Calculated properties

formula & space group & case & method & remark & valence band maximum below the vacuum level [eV] \\
\hline
Li$_3$AlGa$_2$O$_6$ & Cm & (010) facet, film 4.6 angstroms in thickness & HSE06 & - & 7.20 \\
In3Ga3SSe5 & Cm & sheet, 2 layers & LDA & - & 5.70 \\
Ba$_4$GeBr$_4$ & C2/m & (001) facet, film 10.0 angstroms in thickness & HISS+SOC & - & 3.28 \\
Ag2GeS3 & Imm2 & (100) surface, 7.6 Å film & mBEEF & - & 6.04 \\
Ba$_2$Bi$_2$S$_5$ & C2/m & (110) facet, film 9.7 angstroms in thickness & HISS+SOC & - & 4.36 \\
Cd3Zn2SeTe4 & Imm2 & (010) surface, 6.6 Å film & PBEsol & - & 5.11 \\
ZrSnS4 & Pmc21 & sheet, 1 layer & LDA & - & 6.70 \\
lithium gallate & I$\bar{4}$2d & (110) facet, film 7.9 angstroms in thickness & r2SCAN+D3(BJ)-ATM & - & 6.53 \\
CsBeF3 & P212121 & (001) surface, 12.9 Å film & LDA & - & 7.46 \\
BeCdSSe & P3m1 & (11$\bar{2}$0) facet, film 17.1 angstroms in thickness & HISS & - & 5.84 \\
Li$_2$SrSe$_2$ & P$\bar{3}$m1 & (11$\bar{2}$0) facet, film 6.4 angstroms in thickness & HSE12s & - & 5.28 \\
Ga$_2$Al$_3$As$_3$Sb$_2$ & Imm2 & (100) facet, film 8.3 angstroms in thickness & HSE06 & - & 5.20 \\
GeAs2 & - & neutral Ge vacancy (site 2 of 2) in a sheet, 48-atom cell & LDA & - & 5.23 \\
Ba2CdP2 & Cmc21 & (110) surface, 12.9 Å film & BLYP & - & 1.72 \\
Zn$_6$S$_5$Te & C2 & (100) facet, film 5.8 angstroms in thickness & HISS & - & 6.46 \\
CaO$_4$Cl$_2$ & - & free-standing 2D crystal & LDA & - & 5.00 \\
BiSeBr & - & neutral Se vacancy in a sheet, 36-atom cell & r2SCAN & doubtful & 5.66 \\
GaAlBAs$_3$ & Imm2 & (100) facet, film 7.5 angstroms in thickness & HISS & - & 5.38 \\
ScCuSe2 & P3m1 & (11-20) surface, 15.5 Å film & HISS & - & 5.73 \\
Y$_2$ScAlO$_6$ & P2$_1$/c & (010) facet, film 8.3 angstroms in thickness & HSE06 & - & 6.98 \\
CsBi$_2$F$_7$ & - & (100) slab, ~7 Å thick, indexed on the ordered crystal's axes, outermost F replaced by Br & MS1 & - & 7.25 \\
RbAuTe & P6$_3$/mmc & (11$\bar{2}$0) facet, film 9.4 angstroms in thickness & HSE06 & - & 4.75 \\
chalcopyrite copper gallium telluride & - & (110) facet, film 8.5 angstroms in thickness & HSE06 & - & 5.26 \\
magnesium telluride & R$\bar{3}$m & free-standing 2D crystal, 3 monolayers & HSEsol & - & 6.18 \\
Bi$_2$SeO$_6$ & Ccce & (110) facet, film 5.3 angstroms in thickness & r2SCAN & - & 6.58 \\
ZrSe$_2$I$_2$ & C2/m & free-standing 2D crystal, 1-layer-thick film & r2SCAN+D3(BJ) & - & 6.07 \\
magnesium iodide & R$\bar{3}$m & free-standing 2D crystal, 1-layer-thick film & r2SCAN+D3(BJ) & - & 6.74 \\
Cd$_2$GeSe$_4$ & I$\bar{4}$2m & (101) facet, film 21.0 angstroms in thickness & r2SCAN+rVV10 & - & 6.10 \\
GaAlSe3 & Cmc21 & sheet, 2 layers & r2SCAN+D4 & - & 6.37 \\
SrMg$_2$O$_3$ & Immm & (010) facet, film 8.3 angstroms in thickness & HSE06 & - & 5.37 \\
TaGaOCl4 & - & sheet & LDA & - & 7.30 \\
Pd2GeO6 & - & F substituting for O (next to 2 Ge and 1 Pd) in a sheet, 1 in 30 & HISS & - & 9.10 \\